First-principles data

We ran HSE on Cl incorporated on the Br sublattice (Cl<sub>Br</sub>) in NaO<sub>2</sub>Br [P2<sub>1</sub>/c] (x_Cl = 12.5%) and found that its calculated largest gap near E<sub>F</sub> is 3.777 eV and its calculated highest occupied to lowest unoccupied eigenvalue gap is 3.777 eV.
We ran PET-OMat-S (machine-learned potential) on ordered Sr<sub>0.75</sub>Ca<sub>0.25</sub>PdAg [Pmm2] and found that its Voigt–Reuss–Hill shear modulus is 25.95 GPa, its Hill-averaged Young's modulus is 68.54 GPa, its Γ-point frequency of the computational cell's topmost phonon branch is 189.1 cm^-1, its mixing enthalpy with respect to Imma CaPdAg and Imma SrPdAg is 2.087 meV/atom, its polycrystalline Poisson's ratio ν (Hill average) is 0.320 and its longitudinal wave velocity of the polycrystalline aggregate is 3.670 km/s.